{"compound": "BaMgPd", "space_group": "Cmcm", "method": "r²SCAN+rVV10", "plasma frequency [eV]": 3.31, "rms Fermi velocity [×10⁵ m/s]": 4.67, "resistivity times mean free path [×10⁻¹⁶ Ω m²]": 23.4, "lowest plasma frequency [eV]": 2.69, "highest plasma frequency [eV]": 3.65, "resistivity times mean free path along best axis [×10⁻¹⁶ Ω m²]": 19.3}
{"compound": "Rh5Zn6", "space_group": "Immm", "method": "DFT (r2SCAN)", "elastic constant (C11) [GPa]": 270, "elastic constant (C12) [GPa]": 139, "elastic constant (C13) [GPa]": 96.4, "elastic constant (C22) [GPa]": 217, "elastic constant (C23) [GPa]": 130, "elastic constant (C33) [GPa]": 255}
{"compound": "Ta2Mo3", "space_group": "R-3m", "method": "DFT (r2SCAN)", "plasma frequency [eV]": 6.11, "rms Fermi velocity [×10⁵ m/s]": 7.30, "resistivity times mean free path [×10⁻¹⁶ Ω m²]": 10.3, "lowest plasma frequency [eV]": 5.40, "highest plasma frequency [eV]": 6.44, "resistivity times mean free path along best axis [×10⁻¹⁶ Ω m²]": 9.41}
{"compound": "Hf5GaSb3", "space_group": "P6_3/mcm", "method": "DFT (r2SCAN)", "reflectance (450 nm) [%]": 46, "reflectance (550 nm) [%]": 54, "reflectance (633 nm) [%]": 56, "reflectance (650 nm) [%]": 57}